r2SCAN+D3(BJ)-ATM run on tetragonal N5 Ti2 Zr3 (I4/mmm), neutral Ti-on-Zr antisite defect (Ti_Zr) (site 2 of 2), 50-atom host supercell finished: density of states within about 0.4 eV of the Fermi level = 0.406 states/eV per atom
MS-B86bl run on cubic Ca1 Cu7 O12 (Im-3), neutral H interstitial defect (H_i), 40-atom host supercell finished: density of states within about 0.4 eV of the Fermi level = 0.367 states/eV per atom
optB88-vdW run on VRu2Si (P4/mmm) (remark: doubtful) finished: density of states within about 0.4 eV of the Fermi level = 0.937 states/eV per atom, spin polarisation near the Fermi level = 49.91 %
DFT (PBEsol) run on Co5CuAl6 (Cmmm) finished: density of states within about 0.4 eV of the Fermi level = 0.545 states/eV per atom, spin polarisation near the Fermi level = 6.17 %, largest spin moment on one atom = 0.221 μB
optPBE-vdW run on monoclinic Hg1 In9 Ti4 (Pm), dopants close together (remark: doubtful: the average over energy may be far from the value at the Fermi level itself, and can even change the other way) finished: density of states within about 0.4 eV of the Fermi level = 0.736 states/eV per atom
DFT (PBEsol) run on triclinic C1 Hf3 N3 Zr3 (P1), Ti replacing Zr (Ti_Zr) (next to 2 C and 4 N), 1 of 9 replaced (remark: doubtful: the cell may not be fully relaxed) finished: density of states within about 0.4 eV of the Fermi level = 0.607 states/eV per atom
DFT (PBEsol) run on CuMoO4-III (P-1), C substituting for O (next to 2 Cu and 1 Mo), 1 in 16 (remark: not the ground state) finished: density of states within about 0.4 eV of the Fermi level = 0.283 states/eV per atom, spin polarisation near the Fermi level = -7.14 %, net spin moment of the cell = 1.923 μB, largest spin moment on one atom = 0.469 μB
r2SCAN+SOC run on tetragonal Ni1 Rh2 Zn4 (I4/mmm) finished: density of states within about 0.4 eV of the Fermi level = 0.238 states/eV per atom
r2SCAN meta-GGA run on tetragonal Al2 Co9 Nb1 (P4/mmm), neutral vacancy on the Al sublattice (V_Al), 48-atom host supercell finished: density of states within about 0.4 eV of the Fermi level = 0.805 states/eV per atom, spin polarisation near the Fermi level = -70.60 %, net spin moment of the cell = 43.61 μB, largest spin moment on one atom = 1.807 μB
HSE12s run on tetragonal Al2 Li1 Sc2 (P4/mbm) finished: density of states within about 0.4 eV of the Fermi level = 0.586 states/eV per atom
DFT (PBEsol) run on BaCaMg (I4mm), neutral Ca vacancy, 27-atom cell finished: density of states within about 0.4 eV of the Fermi level = 1.154 states/eV per atom
HSE06 hybrid DFT run on Sc2RuBi (P4/mmm), Zr substituting for Sc, 1 in 16 finished: density of states within about 0.4 eV of the Fermi level = 0.304 states/eV per atom
HSE06 hybrid DFT run on rhombohedral Fe1 La2 Ru3 (R-3m) finished: density of states within about 0.4 eV of the Fermi level = 0.592 states/eV per atom, spin polarisation near the Fermi level = -23.80 %, largest spin moment on one atom = 3.248 μB
r2SCAN meta-GGA run on tetragonal In2 Sc9 Zr1 (P4/mmm), Hf replacing Sc (Hf_Sc) (site 1 of 4), 1 of 18 replaced finished: density of states within about 0.4 eV of the Fermi level = 1.280 states/eV per atom
r2SCAN meta-GGA run on Ti3W3Al2 (R32), Cr substituting for W, 1 in 12 finished: density of states within about 0.4 eV of the Fermi level = 0.985 states/eV per atom
vdW-DF3-opt1 run on orthorhombic Al3 Hf2 Zr2 (Cmmm) finished: density of states within about 0.4 eV of the Fermi level = 0.583 states/eV per atom